* Ca4PoTe3 (space group Pm-3m): PBEsol bulk modulus 39 GPa